{"compound": "dissociative electron attachment to gas-phase FeCl(CO)3 producing FeCl(CO)2⁻ and CO", "method": "B2GP-PLYP-D3(BJ)//ωB97X-D3(BJ)", "remark": "not checked against measurements; the double hybrid and the other functionals disagree; a ground state's spin is unsure", "thermochemical onset at 0 K [eV]": -0.47}
{"compound": "dimerized Ge(100)-(2×1) with one terminal Ge-Cl bond per dimer atom", "system": "etch step (*Ge)2(*GeCl)GeCl + Br2(g) → (*Ge)2GeBrCl + *GeBrCl (Br2 breaking the Ge-Ge dimer bond), in-plane cell area of 1.28 nm²", "method": "transition-state theory on RPBE//r2SCAN+rVV10", "remark": "r2SCAN+rVV10 missed its lab check on barriers; a lower path may exist", "log10 reaction rate (s⁻¹ per free site, from gas, 1 Torr, 25 °C)": -15.8, "log10 reaction rate (s⁻¹ per free site, from gas, 1 Torr, 250 °C)": -8.2, "log10 reaction rate (s⁻¹ per free site, from gas, 1 Torr, 600 °C)": -4.0}
{"compound": "O vacancy near the interface of monoclinic HfO2 with its (001) face on amorphous SiO2", "system": "interface 1, 3.4 Å deep in monoclinic HfO2, 3 bonds to Hf", "method": "r2SCAN", "remark": "one site in one model; a metastable level in HSE06; a nearby site is lower; a lower state of another sort isn't counted; the same calculation in HSE06 missed its lab check", "Fermi level above the monoclinic HfO2 VBM at which charge states +1 and 0 have equal formation energy [eV]": 3.34}
{"compound": "Cu(111) (clean surface)", "system": "reaction C11H19O2* + H2O → Hthd + OH* at a full inhibitor layer of 2,2,6,6-tetramethyl-3,5-heptanedione (enol) (bound by Hthd → C11H19O2* + ½ H2; 1.3 per nm²), in-plane cell area 1.48 nm², pressure of the gas 10 Pa", "method": "transition-state theory on r2SCAN+rVV10", "remark": "this method missed its lab check on layers' densities and losses; includes a rearrangement of the surface", "lg(r_net / s⁻¹) per site, competing pathways excluded, T = 150 °C": -2.3, "lg(r_net / s⁻¹) per site, competing pathways excluded, T = 250 °C": -0.8, "lg(r_net / s⁻¹) per site, competing pathways excluded, T = 350 °C": 0.2, "lg(r_net / s⁻¹) per site, competing pathways excluded, T = 450 °C": 1.0}
{"compound": "a free-standing (101) film of 8 cation layers cut from polar orthorhombic (Pca21) ZrO2", "system": "polar axis c, with 1 HCl taken up on each face per 37 Å² cell, faces named by its polarization as cut", "method": "PBEsol on r2SCAN+rVV10 geometries", "remark": "not checked against measurements; the film left that phase as it relaxed, and what it became depends on the search", "surface excess energy per unit area relative to the parent crystal and gaseous HCl at 0 K, averaged over both sides [J/m²]": 0.611, "relative energy (references: bulk monoclinic P21/c and free HCl, 0 K) [meV per cation]": 228.9, "adsorption energy per HCl relative to the bare film (negative if favorable) [eV]": -2.715}
{"compound": "tetragonal (P42/nmc) Hf0.5Zr0.5O2 with Be on 3.12% of the cation sites and compensating vacancies on 1.56% of the O sites", "system": "clamped to the polar phase's (001) plane at +2% biaxial strain, in its own lowest orientation, one quasi-random Zr16Hf15BeO63 cell", "method": "r2SCAN", "remark": "not checked against measurements; the tetragonal cell is distorted, and is tetragonal only on average", "average high-frequency dielectric constant ε∞": 4.58}
{"compound": "ordered Hf0.5Zr0.5O2", "space_group": "Pc, no. 7", "system": "vacant oxygen site complexed with a substitutional carbon impurity at the oxygen site, polar orthorhombic phase, Hf and Zr in alternate (001) planes, charge 0, on the O site with 2 Zr at 2.03 to 2.16 Å and 1 Hf at 2.13 Å and the O site with 2 Zr at 2.04 to 2.16 Å and 1 Hf at 2.13 Å, atom: O with 2 Hf at 2.09 to 2.15 Å and 1 Zr at 2.10 Å, 2.6 Å from the defect", "method": "r2SCAN ΔSCF", "remark": "such values missed their lab check", "O 1s XPS chemical shift vs. the equivalent site in the defect-free crystal [eV]": 0.25, "ΔEB(O 1s) relative to the perfect-crystal O site average [eV]": 0.03, "initial-state O 1s binding-energy shift with respect to the corresponding site in the pristine crystal [eV]": 0.31, "screening contribution to the O 1s binding-energy shift with respect to the corresponding site in the pristine crystal [eV]": -0.06}
{"compound": "Ta on Mo's site beside O on S's site in free-standing monolayer 2H-MoS2", "method": "r2SCAN+rVV10", "preferred charge state when the Fermi level lies at the middle of the band gap [e]": -1}
{"compound": "Ge-Si scission by HF with HCl (aqueous, SiGe modeled as the cluster Ge(SiH3)(OH)2-SiH3)", "system": "3 extra explicit H2O, [preassociated etchant] = 1 M, associative mechanism", "method": "LC-ωPBE-D3(BJ)/SMD//B3LYP-D4", "remark": "this method missed its lab check; the change with temperature is unreliable; ωB97M-V's barriers for Ge and SiGe are far above those from measured etch rates", "log10 of the pseudo-first-order Eyring rate constant per bond in s⁻¹ at 80 °C and 1 mol/L preassociated etchant": -12.4}
{"compound": "amorphous SiO2 with 4.1×10¹⁴ OH/cm²", "system": "reaction O-H* + Mo(cht)(CO)3 → O-Mo(CO)3(cht·H)* (Mo(cht)(CO)3 = tricarbonyl(cycloheptatriene)molybdenum) at a full inhibitor layer of acetic acid (bound by AcOH + OH* → C2H3O2* + H2O; 3.4 per nm²), in-plane cell area 1.45 nm², pressure of the gas 10 Pa", "method": "transition-state theory on HSE06-D3(BJ)//r2SCAN+rVV10", "remark": "not checked against measurements; one patch of a glass that a learned potential made; the slab has a lower form; with estimated vibrations", "log10 of the first-order rate constant for reaction of the adsorbed species, in s⁻¹, at 250 °C": -7.4}
{"compound": "H-covered GaN(000-1)", "system": "reaction SiH4(g) + H* → SiH3* + H2(g) (exchange with a surface group; the molecule's H atom bonds to the surface group's H atom, and the rest of the molecule stays on the surface) at a surface N atom, H on three top atoms in four, 1.05 nm² cell", "method": "transition-state theory on HSE06-D3(BJ)//r2SCAN+rVV10", "remark": "not checked against measurements", "base-10 logarithm of the per-site rate (s⁻¹, per free site) of barrier crossing from the gas at 1 Torr and 700 °C": 1.7, "base-10 logarithm of the per-site rate (s⁻¹, per free site) of barrier crossing from the gas at 1 Torr and 900 °C": 2.0, "base-10 logarithm of the per-site rate (s⁻¹, per free site) of barrier crossing from the gas at 1 Torr and 1100 °C": 2.1, "log10 of the rate constant in s⁻¹ from the adsorbed state at 700 °C": 9.0, "log10 of the rate constant in s⁻¹ from the adsorbed state at 900 °C": 9.6, "log10 of the rate constant in s⁻¹ from the adsorbed state at 1100 °C": 10.1}
{"compound": "perovskite SrTiO3:Mg,Nb (1 Mg_Ti + 2 Nb_Ti per 4 f.u.)", "system": "most stable configuration found, fully relaxed, P1 symmetry, pseudocubic a ≤ b ≤ c, clamped single-domain values at 0 K", "method": "PBEsol", "remark": "the same calculation in r2SCAN+rVV10 missed its lab check; functionals disagree on how polar it is; seems to include a switch that may be irreversible; the cell is polar, so this may be a frozen ferroelectric's response; omits the quantum motion that keeps real SrTiO3 non-polar", "effective k value along a over ±1 MV/cm": 143, "induced polarization P_ind (1 MV/cm, E ∥ a, stiffer sense) [μC/cm2]": 9.16, "capacitive energy density at an a-axis electric field of 1 MV/cm with the stiffer polarity [J/cm³]": 3.27, "dielectric polarisation induced along a by a 1 MV cm⁻¹ field in the higher-permittivity sense [μC/cm2]": 16.06, "a-axis stored energy density U at 1 MV/cm for the softer polarity [J/cm³]": 3.62}
{"compound": "amorphous Ta2O5 with 4.7 OH per nm²", "system": "reaction O-H* + Ru(C6H6)(chd) → O-Ru(chd)(C6H6·H)* (Ru(C6H6)(chd) = (benzene)(1,3-cyclohexadiene)ruthenium), 1.27 nm² cell, gas at 10 Pa", "method": "transition-state theory on r2SCAN+rVV10", "remark": "this method missed its lab check on sticking probabilities; a lower path may exist; one patch of a glass that a learned potential made; the product can fall back, so it assumes a further step that takes 1 s; the slab has a lower form; with estimated vibrations", "lg(r_net / s⁻¹) per site, competing pathways excluded, T = 150 °C": -9.7, "lg(r_net / s⁻¹) per site, competing pathways excluded, T = 250 °C": -10.6, "lg(r_net / s⁻¹) per site, competing pathways excluded, T = 350 °C": -11.3, "lg(r_net / s⁻¹) per site, competing pathways excluded, T = 450 °C": -11.8}
{"compound": "amorphous In-Zn-O with In:Zn = 1:1", "system": "O atom (bonded to 3 In and 1 Zn; 2.71 Å from the defect) at interstitial H (charge -1; as H on metal; nearest metals In at 1.7 Å, In at 1.9 Å, In at 2.7 Å, In at 2.8 Å and In at 3.4 Å)", "method": "r2SCAN", "remark": "such values missed their lab check; a learned potential made the glass; usually not the lowest form at this charge", "C_Q (e²qQ/h) of ¹⁷O [MHz]": 1.49, "EFG asymmetry parameter η": 0.66}
{"compound": "reaction HfF4(AsH3)(g) → HfF3(AsH3)(g) + F(g)", "method": "r2SCAN-D4//ωB97X-D3(BJ)", "remark": "not checked against measurements", "bond dissociation energy at 0 K [eV]": 6.92}
{"compound": "HF2⁻-mediated W–O bond scission in the WO3 model cluster WO2(OH)-OWO2OH in water", "system": "explicit solvation by 3 further H2O, 1 mol dm⁻³ etchant, mechanism in which the metal first coordinates the new ligand", "method": "ωB97M-V/C-PCM//B3LYP-D4", "remark": "this method missed its lab check; includes the metal's uptake of water; the metal may hold too few waters; forms with a further bridge, which can be much lower, were left out", "G(reactant complex) − G(separated reactants) at 25 °C [kJ/mol]": -67.3, "free energy of intermediate 1 (bond not yet cleaved, new ligand other than water bound to the metal) at 25 °C with respect to the separated reactants [kJ/mol]": -66.2, "Gibbs free energy ΔG at 25 °C of the second transition state, in which the W–F bond forms and hydrogen is transferred, referenced to infinitely separated reactants [kJ/mol]": -61.9, "free energy of intermediate 2, with the bond unbroken and a new non-aqua ligand on the metal centre, relative to the isolated reactants at 25 °C [kJ/mol]": -116.3, "product-complex free energy at 25 °C, referenced to the free reactants [kJ/mol]": -64.8}
{"compound": "HfSi", "space_group": "Pnma", "system": "Si on Hf's site paired with one Hf vacancy", "method": "r2SCAN + transition-state theory with r2SCAN vibrations", "remark": "this method missed its lab check on diffusion in compounds; a lower path may exist", "log10 Dd ∥ b (defect diffusivity in cm²/s, T = 300 °C)": -27.1}
{"compound": "atomic H adsorbed on Ru(0001) precovered with 3.8 CO per nm²", "system": "1.59 nm² cell", "method": "optB88-vdW//rev-vdW-DF2", "remark": "the same calculation in rev-vdW-DF2 missed its lab check on clean surfaces", "ΔEf (vs. H2(g)) [eV]": -0.50}
{"compound": "interstitial H at the Σ5 (310)[001] symmetric tilt grain boundary in bcc Mo", "system": "1 H atom per 0.31 nm² of GB, loaded normal to the GB at 0 K, lateral dimensions fixed, 52-site bicrystal, minimum width 5.2 Å, GB spacing 13 Å, strain relative to the clean bicrystal length, tension positive", "method": "PBEsol", "normal stress under 0% tensile strain [GPa]": -1.3, "normal stress under 3% tensile strain [GPa]": 10.3, "normal stress under 6% tensile strain [GPa]": 19.5, "normal stress under 9% tensile strain [GPa]": 26.4, "normal stress under 12% tensile strain [GPa]": 27.4, "normal stress under 12.75% tensile strain [GPa]": 27.6}
{"compound": "amorphous indium gallium zinc oxide with an atomic ratio of In:Ga:Zn = 3:1:1", "system": "In atom (neighbours O at 2.05, 2.12, 2.18 and 2.19 Å; H at 1.72 Å; nearest metal In at 3.02 Å; 1.72 Å from the defect) at an O vacancy holding one H (charge 0; as H on metal; the missing O was bonded to 3 In and 1 Ga; nearest metals Ga at 1.6 Å, In at 2.3 Å, In at 2.5 Å, In at 3.6 Å and Ga at 3.8 Å)", "method": "LAK on r2SCAN geometries", "remark": "not checked against measurements; a learned potential made the glass; it may ionize in a larger cell; the isotropic part lacks core polarization; this form is never the stable one in HSE06", "Fermi contact term for ¹¹⁵In [MHz]": -161, "A_min(¹¹⁵In) (hyperfine principal value of smallest magnitude) [MHz]": -146, "A_mid(¹¹⁵In) (hyperfine principal value of intermediate magnitude) [MHz]": -166, "largest-magnitude eigenvalue of the In-115 hyperfine matrix [MHz]": -170}
{"compound": "Rh", "space_group": "Fm-3m, no. 225", "system": "cleavage along a (111) plane doped with Ge at Rh sites, 4.0 Ge atoms/nm² (1 per 4 primitive surface cells), charge-neutral supercell, cleaved between atomic layers 2.19 Å apart", "method": "PBEsol on rescaled r2SCAN geometries", "remark": "not checked against measurements", "relaxed work of separation W_sep (both surfaces combined) [J/m²]": 4.35}
{"compound": "wurtzite GaN doped with 16.7% In on the cation sites", "system": "(0001) film, +3% biaxial strain, one Ga40In8N48 SQS, single-domain", "method": "r2SCAN", "remark": "the same calculation in r2SCAN+rVV10 missed its lab check", "effective piezoelectric coefficient d33,f of a clamped film along the film normal [pm/V]": 4.07}
{"compound": "the product complex of the gas-phase reaction Si(CH3)3(N(CH3)2) + Si(OCH3)(OSiH3)3 → Si(CH3)3(OCH3) + Si(OSiH3)3(N(CH3)2)", "system": "singlet; second reactant: a molecular model of a methoxy group; surface modeled: silica", "method": "ωB97X-D3(BJ)", "Si–N distance (bond broken in the reaction) [Å]": 4.22, "Mayer bond order of the reaction's scissile Si–N bond": 0.00, "Si–O distance (bond broken in the reaction) [Å]": 3.43, "Mayer bond order of the reaction's scissile Si–O bond": 0.00, "r(Si–O) for the bond made in the reaction [Å]": 1.66, "MBO(Si–O) for the bond formed during the reaction": 1.04}
{"compound": "gas-phase dissociative ionization e⁻ + Ni(CO)2(CNMe) → Ni(CO)2 + CNMe⁺ + 2 e⁻", "system": "CNMe: methyl isocyanide", "method": "B2GP-PLYP-D3(BJ)//ωB97X-D3(BJ)", "remark": "not checked against measurements", "thermochemical onset at 0 K [eV]": 13.20}